Crystal	Case	Theory	Remark	Quadrupole coupling C_Q of ¹⁷O [MHz]	Field-gradient asymmetry η
a-In-Zn-O (cation ratio In:Zn = 5:1)	O atom (bonded to 3 In; 1.79 Å from the defect) at interstitial H (charge +1; as a hydroxyl; nearest metals In at 2.6 Å, In at 2.7 Å, In at 2.8 Å, In at 2.9 Å and In at 3.1 Å)	r2SCAN	such values missed their lab check; a learned potential made the glass	3.64	0.32